Calculated properties

Calculations on cubic Cu₁₂OTe₈ (space group F4̄3m) with r²SCAN yield a total magnetic moment per atom of 0.06 μB per atom.

Calculations on orthorhombic Sn₄NiPr₂ (space group Pnma) with r²SCAN (remark: 4f moments left out) yield a total magnetic moment per atom of 0.00 μB per atom.

Calculations on Ta2Ru4CdSn (space group P4/mmm) with r2SCAN+rVV10 yield a total magnetic moment per atom of 0.00 μB per atom.

With r2SCANh, we obtain for Mg2Ga2(CN2)5 (space group C2/c) a total magnetic moment per atom of 0.00 μB per atom.

With r2SCAN+U, we obtain for triclinic MoLi₄O₅ (space group P1̄) a total magnetic moment per atom of 0.00 μB per atom.

Calculations on orthorhombic Sc₃SiB₅ (space group Amm2) with r2SCAN+rVV10 yield a total magnetic moment per atom of 0.00 μB per atom.

Calculations on Nb2In2N (space group P63/mmc) with r²SCAN yield a total magnetic moment per atom of 0.00 μB per atom.

Calculations on TaBe2C2 (space group P-3m1) with r²SCAN yield a total magnetic moment per atom of 0.00 μB per atom.

Calculations on cubic AlMg₆LiO₈ (space group Fm3̄m) with r2SCAN+rVV10 yield a total magnetic moment per atom of 0.00 μB per atom.

With r²SCAN, we obtain for MoO2Cl2 (space group R32) a total magnetic moment per atom of 0.00 μB per atom.

With r²SCAN, we obtain for monoclinic La₂Sr₃O₆ (space group C2/m) a total magnetic moment per atom of 0.00 μB per atom.

With r²SCAN, we obtain for Li3C12Te (space group P-3m1) a total magnetic moment per atom of 0.00 μB per atom.

With r²SCAN, we obtain for Bi2O2Te (space group P-3m1) a total magnetic moment per atom of 0.00 μB per atom.

With r²SCAN, we obtain for tetragonal ordered Fe₃Ge₀.₅Si₀.₅ (space group P4/mmm) a total magnetic moment per atom of 1.78 μB per atom.

Calculations on trigonal Hf₃C₂N (space group P3̄m1) with r²SCAN yield a total magnetic moment per atom of 0.00 μB per atom.

Calculations on hexagonal IrW₅C₄ (space group P6̄m2) with r²SCAN yield a total magnetic moment per atom of 0.00 μB per atom.